Simulation summary

Q: What does r2SCAN+D3(BJ)-ATM give for K2SeS [P63mc]?
A: The low-frequency dielectric constant is 6.

Task: estimate the r2SCAN+D3(BJ) result for Re3S5Te [Cm].
Answer: cell volume per atom 19 Å^3/atom